1. Pd4Se (space group P-421c), (112) surface: the study of adsorption in HSE06 (starting from r²SCAN's structures) adsorption energy E_ads of C at the HSE06 level 2.417 eV